DFT results

PBEsol + Landauer transport run on C at the Σ3 (112) coherent twin (symmetric tilt about [1-10]) in bcc W, interstitial dopant, areal concentration 1.36×10¹⁸ m⁻² (remark: the same calculation in r2SCAN missed its lab check on pure metals' clean boundaries; may not be converged) finished: solute-induced increase in specific grain boundary resistance = -0.002 fΩ m², RA = 0.962 fΩ m², ⟨R⟩, average electron reflection probability = 47.0 %, G/A (Landauer) = 0.4883 ×10¹⁵ S/m²